DFT results

## F at the coincidence interface of Mo(110) with Ti-terminated TiN(111), one solute atom per 0.98 nm², matched at 14:13 surface cells, rotated by 0.8°, TiN strained by 0.2% and -2.7%
DFT (r2SCAN) results
remark: this method missed its lab check; an idealized interface, with no sites tried inside the TiN
Rice-Wang change in cleavage work per impurity atom (negative when embrittling), impurity left on the TiN side of the cleaved interface: -3.50 eV
W$_{sep}$(segregated) − W$_{sep}$(clean) per unit area, solute on the TiN fracture surface: -0.57 J m-2

## (32-51) TB in h.c.p. Ru
DFT (r2SCAN) results
radius of the largest interstitial hole, to the nearest nucleus: 2.18 Å